[MACE-MPA-0 (machine-learned potential)] Y2Rh5P2 in P4/mmm, tetragonal, substitutional Te impurity at the P site (TeP), on 1 of 8 sublattice sites: energy of substitution = 2.0 eV
[r2SCAN] bcc columbium, Pt at a substitutional site (PtNb), on 1 of 32 sublattice sites: energy of substitution = -1.9 eV
[r2SCAN+rVV10] Co2HfSi2 in I4/mmm, tetragonal, substitutional Sb impurity at the Co site (SbCo), on 1 of 10 sublattice sites: energy of substitution = 4.5 eV
[TM] wolframite-type indium orthovanadate, substitutional Fe impurity at the In site (Fe(In)), on 1 of 4 sublattice sites (remark: doubtful: it includes the strain energy of another functional's geometry): energy of substitution = 1.4 eV
[PBEsol] La2Au4AgGa3 in C222, orthorhombic, substitutional Co impurity at the Au site (CoAu) (site 2 of 3), on 1 of 12 sublattice sites: energy of substitution = 0.7 eV
[r2SCAN] Pb3S2Se in P4/mmm, tetragonal, substitutional Sb impurity at the Pb site (SbPb) (next to 5 S and 1 Se), on 1 of 12 sublattice sites (remark: doubtful): energy of substitution = 1.5 eV
[r2SCAN] V2Se3 in P21/m, P substituting for Se (3-fold site), 1 in 18: energy of substitution = 0.9 eV
[PBEsol] AgCu7 in Fmmm, orthorhombic, substitutional Li impurity at the Ag site (LiAg), on 1 of 4 sublattice sites: energy of substitution = -0.5 eV
[HSE06] Sn2Ge2SeTe3 in R3m, Li substituting for Ge (next to 3 Se and 3 Te), 1 in 8 (remark: doubtful: it includes the strain energy of another functional's geometry): energy of substitution = -1.8 eV
[LDA] thortveitite-type scandium pyrosilicate, substitutional Zn impurity at the Si site (ZnSi), on 1 of 8 sublattice sites (remark: doubtful: it includes the strain energy of another functional's geometry): energy of substitution = 9.6 eV
[PBEsol] D022 titanium trialuminide, substitutional Li impurity at the Al site (LiAl) (site 1 of 2), on 1 of 27 sublattice sites: energy of substitution = 1.2 eV
[r2SCAN] Ta5Rh in P4/mmm, tetragonal, substitutional Sn impurity at the Ta site (SnTa) (site 2 of 3), on 1 of 20 sublattice sites: energy of substitution = -0.1 eV
[r2SCAN] YRu2Ga2C in P4/mmm, tetragonal, substitutional Fe impurity at the Ru site (FeRu), on 1 of 8 sublattice sites: energy of substitution = 0.9 eV
[r2SCAN] NaInTiF6 in P312, O substituting for F, 1 in 18: energy of substitution = 2.2 eV
[r2SCAN+rVV10] Zr6FeAs2 in P31m, trigonal, substitutional Ga impurity at the As site (GaAs), on 1 of 6 sublattice sites: energy of substitution = 1.7 eV
[rev-vdW-DF2] HfGeO4 in P-421m, Si substituting for Ge, 1 in 4 (remark: doubtful: it includes the strain energy of another functional's geometry): energy of substitution = -2.8 eV